DFT results

formula & system & theory & remark & q(E$_{F}$ = E$_{VBM}$), In$_{0.5}$Ga$_{0.5}$As [e] & stable charge state at the CBM of In$_{0.5}$Ga$_{0.5}$As [e] \\
\hline
As dangling bond (backed by one As, one Ga and one In) with added F near the interface of Al2O3 on As-terminated In0.5Ga0.5As(001) & interface 1 (Al$_{2}$O$_{3}$ on the upper As-terminated In$_{0.5}$Ga$_{0.5}$As(001) face), 0.9 Å into the In$_{0.5}$Ga$_{0.5}$As & DFT (r2SCAN) & one site in one model; shallow levels aren't counted; a lower structure may be missing; the passivant doesn't stay bonded at the defect; the defect moves or rebonds away from this site & -1 & -2 \\